Crystal & Case & Theory & Remark & Transferred electron density Δn (bottom layer → top layer) [×10¹² cm⁻²] \\
\hline
stack of two WSSe monolayers with opposing dipoles (S-W-Se/Se-W-S) in the AbA BcB arrangement & 4 GPa out-of-plane compression, bottom-to-top site notation, anions capitalized & r2SCAN+rVV10 & not checked against measurements & 2.53 \\